First-principles data

HgSnS (010) (P21/m, no. 11), 11.9 Å slab by DFT-HSE06 => calculated band gap 0.24 eV